Calculations on MnCl (P63/mmc) with r²SCAN+U yield a net magnetization of 0.00 μB per atom.
Calculations on AgZrIO6 (P312) with HSE06+D3 yield a net magnetization of 0.00 μB per atom.
Calculations on Pb2NiO4 (P-1) with r²SCAN+U yield a net magnetization of 0.00 μB per atom.
With r²SCAN, we obtain for Li2WAl (P4/nmm) a net magnetization of 0.00 μB per atom.